Simulation summary

1. LiBaP (space group P63/mmc): r2SCAN+rVV10 Fröhlich hole–LO-phonon coupling constant α 1.28, Fröhlich polaron binding energy for holes 39.8 meV, ⟨ħω_LO⟩ 31 meV, static dielectric constant used in the polaron calculation 23.4
2. BrClCs2F8 (space group Immm): DFT-r2SCAN Fröhlich hole–LO-phonon coupling constant α 14.71, ⟨ħω_LO⟩ 30 meV, optical dielectric constant entering the Fröhlich polaron model 2.45, static dielectric constant used in the polaron calculation 7.0